Calculated properties

crystal & case & method & remark & result \\
\hline
an O vacancy holding two H in amorphous In-Zn oxide (In:Zn = 1:5) & mean over sites, Fermi level at the conduction band minimum, against ½O2 and ½H2 & HSE06 (relaxed in HSE06) & a learned potential made the glass; not checked against measurements & formation energy in charge state +2 2.26 eV; formation energy in charge state 0 3.30 eV \\
SiFCH$_{3}$ adsorbed on Si-terminated IrSi(011) (axes b < a < c) & - & r2SCAN+rVV10//rev-vdW-DF2 & the same calculation in rev-vdW-DF2 missed its lab check & formation energy w.r.t. CH$_{4}$(g) + SiH$_{4}$(g) + HF(g) + H$_{2}$(g) -2.82 eV \\
CH$_{2}$CCHCCH$_{2}$(ads) on the mixed Sc–Si termination of ScSi(010) (unit cell edges c < a < b) & - & rev-vdW-DF2 & this method missed its lab check & energy of formation from CH$_{4}$(g) and H$_{2}$(g) 5.25 eV \\
MoO adsorbed on Mo(321) & - & r2SCAN+rVV10//rev-vdW-DF2 & the same calculation in rev-vdW-DF2 missed its lab check & formation energy referenced to solid Mo and gas-phase H$_{2}$O and H$_{2}$ -1.58 eV \\